Simulation summary

Calculations on amorphous In-Ga-Zn oxide (In:Ga:Zn = 4:1:1) with DFT-HSE06 (remark: a learned potential made the glass) yield an In contribution to the valence band maximum of 4 %, a Ga contribution to the valence band maximum of 0 %, a Zn contribution to the valence band maximum of 7 % and an O contribution to the valence band maximum of 88 %.

Calculations on 1:1:2 amorphous In-Ga-Zn oxide (In:Ga:Zn atomic ratio) with DFT-HSE06 (remark: a learned potential made the glass) yield an In contribution to the valence band maximum of 1 %, a Ga contribution to the valence band maximum of 1 %, a Zn contribution to the valence band maximum of 14 % and an O contribution to the valence band maximum of 84 %.

Calculations on amorphous In-Sn oxide (In:Sn = 5:1) with DFT-HSE06 (remark: a learned potential made the glass; not checked against measurements) yield an In contribution to the valence band maximum of 5 %, a Sn contribution to the valence band maximum of 0 % and an O contribution to the valence band maximum of 95 %.

Calculations on non-crystalline In-Ga oxide with In and Ga in a 1:5 molar ratio with DFT-HSE06 (remark: a learned potential made the glass) yield an In contribution to the valence band maximum of 1 %, a Ga contribution to the valence band maximum of 4 % and an O contribution to the valence band maximum of 95 %.